Computed values

1. (101) surface of α-cristobalite SiO<sub>2</sub> with a single-silanol density of 4.9 nm⁻², etch step (*O)SnF3 + H2O(g) → *OH + SnF3(OH)(g) (H2O breaking the last Sn-O back bond; once the site has reacted with 2 HF; Sn in place of the reacting Si atom; the site also has a dative bond to *OH), cell area 1.63 nm²: r2SCAN+rVV10 (remark: other bonds change too) highest occupied eigenvalue of the reacted slab, referenced to the vacuum level, with no gas-phase products present -7.59 eV, vacuum-aligned lowest unoccupied level of the product slab, free of gaseous products -1.25 eV, dipole moment change Δμ<sub>z</sub> per cell (z pointing out of the surface, after minus before the step, any volatile product removed) 1.12 e Å